Computed values

HSE06 predicts that MgZn3O2S2 (space group C2) has an average distance from Zn to its 2 nearest neighbors of 2.012 Å and an average distance from Mg to its 2 nearest neighbors of 1.984 Å.